## gas-phase reaction SbH3 + HF → SbH2F + H2
transition-state theory on PBE0-D3(BJ) results
remark: not checked against measurements; the barrier from the reactants' complex may be much higher
log10 of the rate per molecule in s⁻¹ under 100 Pa of the co-reactant (200 °C): -11.3
log10 of the rate per molecule in s⁻¹ under 100 Pa of the co-reactant (300 °C): -8.6
log10 of the rate per molecule in s⁻¹ under 100 Pa of the co-reactant (400 °C): -6.7

## Cu (space group #225), freestanding 1.86 nm (111) film, 9 layers of atoms, upper face decorated with ordered hydrogen adatoms at an areal density of 9 nm⁻²
PBEsol on rescaled r²SCAN geometries results
remark: not checked against measurements
adsorption energy per H atom (against ½ H2, negative if bound, without zero-point energy): -0.37 eV

## polar orthorhombic (Pca2_1) HfO2, La on 12.5% of cation sites, Ti on 6.25% of cation sites, compensating O vacancies on 3.12% of O sites, stress-free, one Hf26La4Ti2O62 SQS, homogeneous ferroelectric reversal along the tetragonal-mediated path
HSE06 on r²SCAN+rVV10 geometries results
remark: not checked against measurements; the polar phase is strongly distorted; the tetragonal structure is distorted; the reversed state isn't stable
barrier to reach the tetragonal phase: 13.4 meV per formula unit

## β-Si3N4(0001) with 6.0 × 10¹⁴ cm⁻² OH and 6.0 × 10¹⁴ cm⁻² NH, reaction O-H* + HfCp(NMe2)3 → O-Hf(NMe2)3* + CpH (HfCp(NMe2)3 = (cyclopentadienyl)tris(dimethylamido)hafnium), 1.50 nm² periodic slab model
HSE06-D3(BJ)//r²SCAN+rVV10 results
remark: r2SCAN+rVV10 missed its lab check on barriers; an approximate top, which may be no true saddle; the slab has a lower form
activation barrier (from the adsorbed state): 1.21 eV
transition-state energy (relative to the separated reactants): 0.41 eV

## Ir(acac)(CO)2 adsorbed on Ir(111) precovered with 3.7 NH per nm², 1.61 nm² cell, acac: acetylacetonate
optB88-vdW//rev-vdW-DF2 results
remark: the same calculation in rev-vdW-DF2 missed its lab check on clean surfaces; the layer rearranges into a higher form than its reference, and a lower one may exist; the search may have missed a lower arrangement of the layer
adsorption energy (negative if bound): -2.55 eV
change in adsorption energy from the clean surface (positive if weaker): 0.45 eV

## m-Hf0.5Zr0.5O2 (space group P21/c) with substitutional Sc at 6.25% of cation sites and F at 3.12% of anion sites, 0 GPa, Hf15Zr15Sc2O62F2 quasirandom supercell, single configuration
DFT-r2SCAN results
remark: not checked against measurements
mean optical permittivity: 4.63

## interstitial O in amorphous In-Ga-Zn-O with an In:Ga:Zn atomic ratio of 10:1:1, at a site where it rests at charge 0 as a peroxide ion, with O bonded to In at 2.29 Å, In at 2.37 Å, and O bonded to Zn at 2.07 Å, In at 2.18 Å, In at 2.30 Å, Fermi level at the conduction band minimum, against ½O2
DD-PBE0 results
remark: a learned potential made the glass; not checked against measurements, and a related check on crystals missed; a single hole may be bound too weakly; one site in one model
formation energy (charge -1): 0.17 eV

## a-In-Zn-O (cation ratio In:Zn = 1:3), O atom (bonded to 1 In and 3 Zn; 3.00 Å from the defect) at interstitial H (charge +1; as a hydroxyl; nearest metals Zn at 2.3 Å, Zn at 2.4 Å, Zn at 2.4 Å, Zn at 2.6 Å and Zn at 2.6 Å)
LAK on r²SCAN geometries results
remark: such values missed their lab check; a learned potential made the glass
quadrupole coupling C_Q of ¹⁷O: 1.25 MHz